Calculated properties

r2SCAN meta-GGA predicts that Fe5Ir3 (space group Cmmm, #65) has a density of states at the Fermi energy including spin-orbit interaction of 0.31 per eV per atom and an E_coh (SOC) of 5.44 eV/atom. r2SCAN meta-GGA gives La3AuGa3Ge2 (space group P-62m, #189) a density of states at the Fermi energy including spin-orbit interaction of 0.49 per eV per atom. r2SCAN meta-GGA gives HfZr2Au (space group P4mm, #99) a density of states at the Fermi energy including spin-orbit interaction of 0.62 per eV per atom. r2SCAN meta-GGA predicts that Mg6GaSn (space group P4/mmm, #123) has a density of states at the Fermi energy including spin-orbit interaction of 0.35 per eV per atom. r2SCAN meta-GGA gives Sc3PtGa3 (space group C2/m) a density of states at the Fermi energy including spin-orbit interaction of 0.48 per eV per atom. r2SCAN meta-GGA gives La4Ir2Cu (space group C2/m) a density of states at the Fermi energy including spin-orbit interaction of 0.75 per eV per atom and an E_coh (SOC) of 5.14 eV/atom. r²SCAN+rVV10 gives La6NiOs2Br3 (space group C2/m, #12) a density of states at the Fermi energy including spin-orbit interaction of 0.38 per eV per atom. r2SCAN meta-GGA gives ZrAuGaAl (space group Pmmm, #47) a density of states at the Fermi energy including spin-orbit interaction of 0.38 per eV per atom. r²SCAN+rVV10 gives CaYBi (space group I4/mmm, #139) a density of states at the Fermi energy including spin-orbit interaction of 0.42 per eV per atom. r2SCAN meta-GGA gives La2MnIr4Ga3 (space group P-4m2) a density of states at the Fermi energy including spin-orbit interaction of 0.41 per eV per atom. r2SCAN meta-GGA predicts that TiAu5Zn4 (space group Pmmm, #47) has a density of states at the Fermi energy including spin-orbit interaction of 0.35 per eV per atom. r2SCAN meta-GGA predicts that La6AuZn (space group I4/mmm, #139) has a density of states at the Fermi energy including spin-orbit interaction of 0.82 per eV per atom.